{"formula": "HfZrO4", "sg": "No. 7", "case": "interstitial H complexed with interstitial H (H(i)–H(i)), polar orthorhombic phase, Hf and Zr in alternate (001) planes, charge 0, atom: O with 2 Hf at 2.14 to 2.32 Å and 2 Zr at 2.18 to 2.20 Å, 2.3 Å from the defect", "xc": "r²SCAN ΔSCF", "remark": "such values missed their lab check", "O 1s core-level shift relative to the same site in the perfect crystal [eV]": -0.17, "O 1s XPS chemical shift vs. the mean of all oxygen sites in the defect-free crystal [eV]": 0.04, "initial-state component of the oxygen 1s XPS chemical shift, referenced to the same crystallographic site in the defect-free host [eV]": -0.14, "final-state contribution to the O 1s core-level shift relative to the same site in the perfect crystal [eV]": -0.03}
{"formula": "Si(100)-(2×1), with one OH and one H on each dimer, and every OH on the same side of the row", "case": "O atom (in C2H4O2; bonded to C, and to Si of the surface) of reacted acetic acid (inserted into a surface Si-Si bond), coverage 0.85 per nm²", "xc": "r²SCAN ΔSCF on r²SCAN+rVV10 geometries", "remark": "not checked against measurements; other products may be lower", "O 1s XPS chemical shift referenced to the O atom bonded to C in the free AcOH molecule [eV]": -2.00, "initial-state term of ΔEB(O 1s) relative to O attached to C in AcOH gas [eV]": 0.64, "final-state effect on the O 1s core-electron binding energy shift from O bonded to C in gaseous AcOH [eV]": -2.64}
{"formula": "monoclinic HfO2(010) between TiN(001) electrodes", "case": "O atom (bonded to 3 Hf at 2.08 to 2.12 Å; 3.1 Å from the defect's centre; 4.3 Å into the monoclinic HfO2(010) from the electrode's outer plane) at N on O's site (4.3 Å into the monoclinic HfO2(010) from the electrode's outer plane) in a stack", "xc": "LAK ΔSCF on r²SCAN geometries", "remark": "atoms' shifts narrowly missed their lab check; one small model of the interface; the stack has a lower, rebuilt form; includes a wider rearrangement of the stack; the shift's zero is unsure by a few tenths of an eV", "binding-energy shift of the O 1s photoelectron line from its mean position in defect-free m-HfO2(010) at 3–5.5 Å from the metal [eV]": 0.44}
{"formula": "amorphous indium gallium zinc oxide with an atomic ratio of In:Ga:Zn = 2:2:1", "case": "O atom (of a hydroxyl; neighbours Zn at 2.02 Å (which has 4 O), In at 2.12 Å (5 O); H at 0.978 Å; 0.98 Å from the defect) at interstitial H (charge +1; as a hydroxyl; nearest metals Zn at 2.4 Å, In at 2.4 Å, Zn at 2.6 Å, Ga at 2.7 Å and Zn at 2.9 Å)", "xc": "HSE06 ΔSCF on r²SCAN geometries", "remark": "a learned potential made the glass; without the cell's charged background, about 0.2 eV higher per unit of positive charge", "O 1s core-level shift (CLS) from the mean O binding energy in the pristine film [eV]": 1.35}
{"formula": "4H-SiC", "case": "interstitial O complexed with Si-site P (O(i)–P(Si)), 4H polytype, charge -1, on the Si site with 4 C at 1.88 to 1.89 Å, atom: O with 1 P at 1.77 Å, 3 Si at 1.78 to 1.80 Å and 5 C at 2.27 to 2.32 Å, part of the defect", "xc": "HSE06 ΔSCF on r²SCAN geometries", "remark": "such values missed their lab check", "O 1s core-level binding energy shift relative to substitutional O on the C site in charge state +2 [eV]": -4.01}
{"formula": "Al0.25Ga0.75N(0001)–Al2O3 interface structure", "case": "O atom (bonded to 3 Ga at 1.92 to 2.23 Å and 1 Al at 1.94 Å; 0.1 Å from the defect's centre; 1.4 Å into the Al0.25Ga0.75N from the interface at the Ga face (0001) of Al0.25Ga0.75N) at an N vacancy (charge +3; 1.5 Å into the Al0.25Ga0.75N from the interface at the Ga face (0001) of Al0.25Ga0.75N) in a stack", "xc": "r²SCAN ΔSCF on HSE06 geometries", "remark": "atoms' shifts narrowly missed their lab check; one small model of the interface; the glass has partly ordered; includes a wider rearrangement of the stack; atoms move off their sites; not converged with the cell's size", "defect-induced shift in the O 1s binding energy of the same atom [eV]": 1.80}
{"formula": "HfO2/SiO2/Si0.75Ge0.25(001) (channel strained to Si)", "case": "O atom (bonded to 1 Si at 1.64 Å and 1 Hf at 1.96 Å with an angle of 128°; 2.0 Å into the amorphous SiO2 from the SiO2/HfO2 interface nearest the channel's upper face) in a stack", "xc": "HSE06 ΔSCF", "remark": "atoms' shifts narrowly missed their lab check; one small model of the interface; the alloy is an ordered stand-in", "O 1s binding energy minus its mean inside the amorphous SiO2 on the top side of the channel [eV]": -0.65}
{"formula": "amorphous ZrO2 on amorphous Al2O3", "case": "O atom (bonded to 2 Al at 1.75 to 1.81 Å and 1 Zr at 2.11 Å; 2.2 Å from the defect's centre; 1.2 Å into the amorphous Al2O3 from the interface) at interstitial H (charge -1; 0.1 Å into the amorphous Al2O3 from the interface) in a stack", "xc": "PBEsol ΔSCF on HSE06 geometries", "remark": "atoms' shifts narrowly missed their lab check; one small model of the interface", "defect-induced shift in the O 1s binding energy of the same atom [eV]": -0.64, "initial-state O 1s binding energy shift relative to the same atom in the defect-free structure [eV]": -0.65, "final-state component of the O 1s CLS vs. the same atom in the defect-free cell [eV]": 0.01}
{"formula": "amorphous InGaZnO4 of low density (5.53 g/cm³)", "case": "O atom (neighbours Ga at 1.83 Å (which has 5 O), In at 2.11 Å (6 O), In at 2.13 Å (5 O)), defect-free, quenched sample 2", "xc": "LAK ΔSCF on r²SCAN geometries", "remark": "not checked against measurements; a learned potential made the glass", "O 1s core-level shift (CLS) from the mean O binding energy in the pristine film [eV]": -0.49}
{"formula": "SiO2 on polar-face GaN", "case": "O atom (bonded to 3 Si at 1.72 to 1.81 Å; 4.6 Å from the defect's centre; 3.0 Å into the amorphous SiO2 from the interface at the Ga face (0001) of GaN) at an O vacancy (charge +2; 1.2 Å into the amorphous SiO2 from the interface at the Ga face (0001) of GaN) in a stack", "xc": "HSE06 ΔSCF", "remark": "atoms' shifts narrowly missed their lab check; one small model of the interface; atoms move off their sites", "defect-induced shift in the O 1s binding energy of the same atom [eV]": 2.86}
{"formula": "amorphous In-Ga oxide (In:Ga = 1:5)", "case": "O atom (neighbours Ga at 1.87 Å (which has 4 O), Ga at 2.01 Å (5 O), Ga at 2.09 Å (5 O), In at 2.34 Å (6 O); 2.43 Å from the defect) at interstitial H (charge -1; as H on metal; nearest metals Ga at 1.7 Å, In at 2.3 Å, Ga at 2.5 Å, In at 2.8 Å and In at 3.1 Å)", "xc": "HSE06 ΔSCF on r²SCAN geometries", "remark": "not checked against measurements; a learned potential made the glass; usually not the lowest form at this charge; without the cell's charged background, about 0.2 eV higher per unit of positive charge", "O 1s core-level shift (CLS) from the mean O binding energy in the pristine film [eV]": -0.41}
{"formula": "amorphous indium gallium zinc oxide with an atomic ratio of In:Ga:Zn = 1:1:2", "case": "O atom (of those within 4 Å) whose 1s level changes most at an O vacancy holding two H (charge 0)", "xc": "r²SCAN ΔSCF", "remark": "not checked against measurements; a learned potential made the glass; some sites include a lasting rearrangement of the glass", "O 1s BE shift vs. the defect-free film's O mean (average of 5 sites) [eV]": -0.10, "lowest O 1s core-level shift among 5 sites, relative to the mean O 1s binding energy of the defect-free film [eV]": -0.81, "highest O 1s core-level shift among 5 sites, relative to the mean O 1s binding energy of the defect-free film [eV]": 0.31, "O 1s XPS BE shift variability between sites (1 SD, n = 5) [eV]": 0.49}
{"formula": "hydroxylated m-HfO2(-111) with terminal and bridging OH coverages of 2.3 and 2.3 nm⁻²", "case": "O atom (bonded to C, and to Hf of the surface) of intact adsorbed HCOOH, at a coverage of 0.76/nm²", "xc": "HSE06 ΔSCF on r²SCAN+rVV10 geometries", "remark": "not checked against measurements; at best metastable, as a reacted form is lower", "O 1s XPS chemical shift referenced to the O atom bonded to C in the free HCOOH molecule [eV]": -1.02}
{"formula": "clean CoSi2(111) surface with Si–Co–Si trilayer termination", "case": "O atom (in OH; bonded to H, and to Si of the surface) of reacted acetic acid (split into C2H3O (on Co and Si) and OH (on Si)), at a coverage of 0.91/nm²", "xc": "RPBE ΔSCF on r²SCAN+rVV10 geometries", "remark": "not checked against measurements; other products may be lower", "ΔBE(O 1s) vs. O bonded to H and C in AcOH(g), bare-surface work function added [eV]": -3.75}
{"formula": "low-cristobalite SiO2 (101) facet terminated by single silanols at 4.9/nm²", "case": "O atom (in H3OSi; bonded to H and Si; accepting an H bond from O, donating an H bond to O) of the adsorbed product of the step O-SiH2I* + H2O → O-SiH2(OH)* + HI (earlier: SiH2I2 binds at O-H and loses I as HI), at a coverage of 0.61/nm²", "xc": "HSE06 ΔSCF on r²SCAN+rVV10 geometries", "remark": "not checked against measurements; the product may have lower forms", "O 1s core-level shift with respect to O bound to 2 H atoms in gaseous H2O [eV]": -1.51}
{"formula": "α-Al2O3", "sg": "R-3c", "case": "Cl on O's site next to a vacancy of Al, charge -2, atom: O with 3 Al at 1.76 to 1.83 Å, 2.1 Å from the defect", "xc": "PBEsol ΔSCF on r²SCAN geometries", "remark": "such values missed their lab check", "O 1s XPS chemical shift relative to the defect-free host [eV]": -2.07}
{"formula": "Hf0.5Zr0.5O2/SiO2 on Si(001)", "case": "O atom (bonded to 1 Si at 1.60 Å and 1 Hf at 1.99 Å with an angle of 131°; 1.7 Å into the amorphous SiO2 from the SiO2/Hf0.5Zr0.5O2 interface nearest the channel's lower face) in a stack", "xc": "PBEsol ΔSCF on HSE06 geometries", "remark": "atoms' shifts narrowly missed their lab check; one small model of the interface", "O 1s binding energy minus its mean inside the amorphous SiO2 on the top side of the channel [eV]": -1.39, "O 1s core-level shift in the initial-state approximation, relative to the average for atoms inside the amorphous SiO2 covering the top face of the channel [eV]": -0.78, "screening contribution to the O 1s binding-energy shift, referenced to the average inside the amorphous SiO2 on top of the channel [eV]": -0.61}
{"formula": "amorphous Al2O3 between Mo(110) electrodes with 6.2 more O per nm²", "case": "O atom (bonded to 1 Al at 1.87 Å and 3 Mo at 2.06 to 2.29 Å; 2.9 Å from the defect's centre; 1.4 Å outside the electrode's outer plane) at interstitial H (1.1 Å outside the electrode's outer plane) in a stack", "xc": "r²SCAN ΔSCF", "remark": "atoms' shifts narrowly missed their lab check; one small model of the interface; the stack has a lower, rebuilt form; the shift's zero is unsure by a few tenths of an eV", "O 1s binding energy shift with respect to the average in defect-free amorphous Al2O3 at 3–5.5 Å from the metal [eV]": -1.17}
{"formula": "clean (111) surface of iridium", "case": "O atom (bonded to C, and to Ir of the surface) of intact adsorbed acetone, at a coverage of 0.98/nm²", "xc": "PBEsol ΔSCF on r²SCAN+rVV10 geometries", "remark": "not checked against measurements", "core-level O 1s binding-energy shift (relative to O bonded to C in gaseous acetone, after adding the adsorbate-free surface's work function) [eV]": -0.26}
{"formula": "β-Si3N4(0001) with 6.0 NH2 and 6.0 NH per nm²", "case": "O atom (bonded to C; accepting an H bond from N, accepting an H bond from O) of intact adsorbed hexafluoroacetylacetone (enol), coverage 0.67 per nm²", "xc": "r²SCAN ΔSCF on r²SCAN+rVV10 geometries", "remark": "not checked against measurements; at best metastable, as a reacted form is lower", "core-level O 1s binding-energy shift (relative to O bonded to C in gaseous Hhfac) [eV]": -4.38, "initial-state part of the O 1s shift (relative to O bonded to C in gaseous Hhfac) [eV]": -3.45, "final-state (screening) part of the O 1s shift (relative to O bonded to C in gaseous Hhfac) [eV]": -0.93}
{"formula": "Al2O3 on GaN(0001)", "case": "O atom (bonded to 2 Al at 1.81 to 1.90 Å and 1 Ga at 1.87 Å; 2.7 Å from the defect's centre; 0.8 Å into the amorphous Al2O3 from the interface at the Ga face (0001) of GaN) at an O vacancy (charge 0; 0.8 Å into the amorphous Al2O3 from the interface at the Ga face (0001) of GaN) in a stack", "xc": "r²SCAN ΔSCF on HSE06 geometries", "remark": "atoms' shifts narrowly missed their lab check; one small model of the interface; the glass has partly ordered", "defect-induced shift in the O 1s binding energy of the same atom [eV]": 0.11}
{"formula": "amorphous indium gallium zinc oxide with an atomic ratio of In:Ga:Zn = 2:1:1", "case": "O atom (neighbours Ga at 1.92 Å (which has 3 O), In at 2.15 Å (5 O), In at 2.23 Å (6 O), In at 2.39 Å (6 O); 3.2 Å from the defect) at an O vacancy (charge 0; the missing O was bonded to 1 In, 1 Ga and 1 Zn; nearest metals Ga at 1.5 Å, In at 1.9 Å, Zn at 2.5 Å, Ga at 3.4 Å and Zn at 3.5 Å)", "xc": "HSE06 ΔSCF on r²SCAN geometries", "remark": "not checked against measurements; a learned potential made the glass", "O 1s core-level shift (CLS) from the mean O binding energy in the pristine film [eV]": -0.49}
{"formula": "Mo(110) with one threefold-site O atom per two top-layer Mo atoms (2×1 periodicity)", "case": "O atom (bonded to H and C, and to 2 Mo of the surface) of intact adsorbed MeOH, at a coverage of 0.89/nm²", "xc": "RPBE ΔSCF on r²SCAN+rVV10 geometries", "remark": "not checked against measurements", "core-level O 1s binding-energy shift (relative to O bonded to H and C in gaseous MeOH, after adding the adsorbate-free surface's work function) [eV]": -0.30}
{"formula": "Si0.5Ge0.5(100)-(2×1), with one H on each dimer atom", "case": "O atom (in Cl2HMoO; bonded to Mo) of reacted MoO2Cl2 (split into Cl2HMoO (with H from the slab, on Ge) and O (on Si)), coverage 0.82 per nm²", "xc": "r²SCAN ΔSCF on r²SCAN+rVV10 geometries", "remark": "not checked against measurements; one random arrangement of the alloy; other products may be lower; less sure, as electrons probably drifted into a level that the hole pulls down", "O 1s XPS chemical shift referenced to the O atom bonded to Mo in the free MoO2Cl2 molecule [eV]": -2.39, "final-state effect on the O 1s core-electron binding energy shift from O bonded to Mo in gaseous MoO2Cl2 [eV]": -2.46}